Computed values

## Mo3Si (Pm-3n, No. 223), off-stoichiometric, +0.2 at.% Mo
PBEsol + dilute-defect thermodynamics results
remark: the same calculation in r2SCAN missed its lab check on diffusion in compounds; a lower path may exist; the path's top is no true saddle, so the barrier is a little low
effective activation energy for diffusion via the Si interstitial at 300 °C (formation + migration): 8.28 eV